Computed values

| Formula | Space group | Functional | Remark | Average band velocity magnitude at E_F [10⁵ m/s] |
|---|---|---|---|---|
| ZnSiSb2 | P4/mmm, No. 123 | WC | - | 10.40 |
| HfZrN2 | P-6m2 | PBE | doubtful | 4.643 |